Computed values

Ta2NbNi2RuB4 [Pmm2] / DFT-PBEsol / formation enthalpy -0.63 eV atom⁻¹
3R-WSe2 [R3m] / vdW-DF-cx / formation enthalpy -0.56 eV atom⁻¹ [measured: WSe2 (P63/mmc): formation enthalpy -185.5 kJ/mol (powder, 298.15 K, fluorine combustion calorimetry)]